DFT results

r2SCAN-D4//PBE0-D3(BJ) run on gas-phase reaction Cr(vtms)(CO)5 → Cr(vtms)(CO)4 + CO, vtms: vinyltrimethylsilane (remark: this method missed its lab check) finished: bond dissociation enthalpy at 298 K = 138.9 kJ/mol
r2SCAN-D4//PBE0-D3(BJ) run on the gas-phase reaction SnH2(C2H4) → SnH2 + C2H4 (remark: not checked against measurements) finished: bond dissociation enthalpy at 298 K = 70.6 kJ/mol
PBE0-D3(BJ) run on gas-phase reaction P(SiMe3)3 → P(SiMe3)2 + SiMe3 finished: bond dissociation enthalpy at 298 K = 324.6 kJ/mol, reaction entropy at 298 K and 1 bar = 212 J/(mol K)
CCSD(T)//PBE0-D3(BJ) run on gas-phase reaction SnH3(OH) → SnH3 + OH (remark: not checked against measurements) finished: bond dissociation enthalpy at 298 K = 378.8 kJ/mol
CCSD(T)//PBE0-D3(BJ) run on the gas-phase reaction Ga(iBu)Cl2 → GaCl2 + iBu (remark: not checked against measurements) finished: bond dissociation enthalpy at 298 K = 312.5 kJ/mol
ωB97M(2)//PBE0-D3(BJ) run on the gas-phase reaction PMe2(iBu) → PMe2 + iBu finished: bond dissociation enthalpy at 298 K = 307.6 kJ/mol
CCSD(T)//PBE0-D3(BJ) run on gas-phase reaction SiCl3(OtBu) → SiCl2(OtBu) + Cl finished: bond dissociation enthalpy at 298 K = 465.0 kJ/mol
ωB97M-V//PBE0-D3(BJ) run on gas-phase reaction ZnMe(OSiH3) → ZnMe + OSiH3 (remark: not checked against measurements) finished: bond dissociation enthalpy at 298 K = 451.0 kJ/mol, Gibbs energy of reaction at 298 K and 1 bar = 410 kJ/mol, Gibbs energy of reaction at 500 K and 1 bar = 380 kJ/mol, Gibbs energy of reaction at 700 K and 1 bar = 349 kJ/mol
ωB97M(2)//PBE0-D3(BJ) run on gas-phase reaction CuCp(thf) → CuCp + THF, thf: tetrahydrofuran (remark: this method missed its lab check) finished: bond dissociation enthalpy at 298 K = 115.7 kJ/mol
CCSD(T)//PBE0-D3(BJ) run on the gas-phase reaction ZrFCl3 → ZrFCl2 + Cl (remark: not checked against measurements) finished: bond dissociation enthalpy at 298 K = 474.7 kJ/mol
ωB97M-V//PBE0-D3(BJ) run on gas-phase reaction SOCl2 → SCl2 + O (remark: not checked against measurements) finished: bond dissociation enthalpy at 298 K = 421.1 kJ/mol, Gibbs energy of reaction at 298 K and 1 bar = 381 kJ/mol, Gibbs energy of reaction at 500 K and 1 bar = 353 kJ/mol, Gibbs energy of reaction at 700 K and 1 bar = 326 kJ/mol
PBE0-D3(BJ) run on gas-phase reaction Mo(OiPr)5 → Mo(OiPr)4 + OiPr (remark: not checked against measurements; a ground state's spin is unsure) finished: bond dissociation enthalpy at 298 K = 299.1 kJ/mol, reaction entropy at 298 K and 1 bar = 208 J/(mol K)
CCSD(T)//PBE0-D3(BJ) run on gas-phase reaction SbMe2Ph → SbMe2 + Ph (remark: not checked against measurements) finished: bond dissociation enthalpy at 298 K = 294.1 kJ/mol
PBE0-D3(BJ) run on gas-phase reaction Ru(tfac)3 → Ru(tfac)2 + tfac, tfac: trifluoroacetylacetonato (remark: not checked against measurements) finished: bond dissociation enthalpy at 298 K = 315.8 kJ/mol, reaction entropy at 298 K and 1 bar = 228 J/(mol K)
CCSD(T)//PBE0-D3(BJ) run on gas-phase reaction GeMe3(OSiH3) → GeMe2(OSiH3) + Me finished: bond dissociation enthalpy at 298 K = 341.9 kJ/mol
PBE0-D3(BJ) run on gas-phase reaction SbCl3(NH3) → SbCl3 + NH3 (remark: not checked against measurements) finished: bond dissociation enthalpy at 298 K = 42.5 kJ/mol, reaction entropy at 298 K and 1 bar = 121 J/(mol K)
CCSD(T)//PBE0-D3(BJ) run on gas-phase reaction TiCp2Cl2 → TiCpCl2 + Cp (remark: not checked against measurements) finished: bond dissociation enthalpy at 298 K = 258.6 kJ/mol
ωB97M-V//PBE0-D3(BJ) run on gas-phase reaction SeCl → Se + Cl finished: bond dissociation enthalpy at 298 K = 264.6 kJ/mol, Gibbs energy of reaction at 298 K and 1 bar = 236 kJ/mol, Gibbs energy of reaction at 500 K and 1 bar = 216 kJ/mol, Gibbs energy of reaction at 700 K and 1 bar = 196 kJ/mol
r2SCAN-D4//PBE0-D3(BJ) run on gas-phase reaction AlH2(NHMe) → AlH2 + NHMe (remark: not checked against measurements) finished: bond dissociation enthalpy at 298 K = 398.1 kJ/mol
PBE0-D3(BJ) run on gas-phase reaction AlMe2Cl(PMe3) → AlMe2Cl + PMe3 (remark: this method missed its lab check) finished: bond dissociation enthalpy at 298 K = 115.0 kJ/mol, reaction entropy at 298 K and 1 bar = 163 J/(mol K)
ωB97M-V//PBE0-D3(BJ) run on gas-phase reaction TiEt2 → TiEt + Et (remark: a ground state's spin is unsure) finished: bond dissociation enthalpy at 298 K = 239.9 kJ/mol, Gibbs energy of reaction at 298 K and 1 bar = 185 kJ/mol, Gibbs energy of reaction at 500 K and 1 bar = 147 kJ/mol, Gibbs energy of reaction at 700 K and 1 bar = 110 kJ/mol
ωB97M(2)//PBE0-D3(BJ) run on gas-phase reaction GeHBr3 → GeBr3 + H finished: bond dissociation enthalpy at 298 K = 319.3 kJ/mol
CCSD(T)//PBE0-D3(BJ) run on gas-phase reaction SeF2 → SeF + F finished: bond dissociation enthalpy at 298 K = 340.4 kJ/mol
r2SCAN-D4//PBE0-D3(BJ) run on gas-phase reaction HfCl3(NH2) → HfCl2(NH2) + Cl (remark: not checked against measurements) finished: bond dissociation enthalpy at 298 K = 506.8 kJ/mol